Calculated properties

crystal, symmetry, system, functional, remark, result, lab value
ZnMgSe2, P3m1, -, PBEsol, -, harmonic mean of the directional hole effective masses 0.335 m_e; Hill shear modulus 19.18 GPa; Hill Young's modulus EH 51.55 GPa; elastic tensor component C11 82.41 GPa; elastic tensor component C12 43.35 GPa, -
Au2SrAs2(1 0 0) slab, P4/nmm, 4.5 Å thick film, revPBE+D3(BJ), doubtful: it includes the strain energy of another functional's geometry, surface energy 1.0 J m-2, -
phenacite-type Ge3N4, -, "C_N (site 2 of 2), 1/16 substitution", PBE+D3, doubtful: it includes the strain energy of another functional's geometry, ΔE_sub 2.5 eV, -
CoN, F-43m, "(110) surface, 6.0 Å film", PBE, -, surface energy 1.2 J m-2, -
TaScO4(0 0 1) slab, C2/m, 13.0 Å thick film, PBE, doubtful: it includes the strain energy of another functional's geometry, surface energy 0.5 J m-2, -
Nb3WS4Se4, Cm, -, PBE, doubtful: it includes the strain energy of another functional's geometry, "energy of mixing ΔE_mix (reference states: WSSe and NbSSe, both in space group Cm) 11.38 meV/atom", -
Ge4SnSiN8, Pm, -, PBEsol, -, volume per atom 13 A^3/atom, -
Au2Na, Fd-3m, "neutral Na_Au, 24-site supercell, μ_Na at the Na-rich limit", PBE, -, E_form -0.2 eV, -
monoclinic NbAlO4(1 0 0) slab, -, 17.5 Å thick film, PBE, -, calculated minimum direct band gap 3.305 eV, -
MgGeO3(1 0 0) slab, C2/m, 11.6 Å thick film, PBEsol, -, electron affinity (EA) 5.2 eV, -
2H epsilon-GaSe, -, "neutral Ga_Se (site 1 of 2), 32-site supercell, μ_Ga at the Ga-rich limit", r2SCAN+D3(BJ), doubtful: it includes the strain energy of another functional's geometry, E_form 1.8 eV, -
hcp Ge(0001) slab, -, 12.5 Å thick film, PW91, doubtful: it includes the strain energy of another functional's geometry, surface energy 0.5 J m-2, Ge (Fd-3m): surface energy 1.06 J/m² ({111} implied)
TaP4, P4/mmm, "(101) surface, 10.8 Å film", AM05, -, surface energy 1.0 J m-2, -
CaF2-type CoSi2(1 1 1) slab, -, 12.3 Å thick film, PET-OMat-S (machine-learned potential), -, surface energy 1.3 J m-2, -
MnBr2, C2/m, "Ag substituting for Mn, 1 in 12", r2SCAN+rVV10, -, a 6.606 Å; length of lattice vector b 3.853 Å; cell parameter along the c axis 6.574 Å; average distance from the impurity site to the 6 nearest atoms 2.800 Å; relative change in mean atomic volume -0.406 %, -
PdAu2, I4/mmm, "(001) surface, 12.1 Å film", r2SCAN, -, vacuum work function 5.1 eV, -